Computed values

Zr3Ta3Sn4 (space group Amm2) by PET-OMat-S (machine-learned potential) -> average volume per atom 21 Å^3/atom